DFT results

RuF adsorbed on Ru(0001) with a precoverage of 9.8 NH nm⁻², 1.02 nm² cell
functional: RPBE//rev-vdW-DF2
remark: the same calculation in rev-vdW-DF2 missed its lab check on clean surfaces
formation energy relative to Ru(s), HF(g) and H2(g): 1.39 eV
change in adsorbate binding energy from the clean surface (positive = weakened, negative = strengthened): 1.13 eV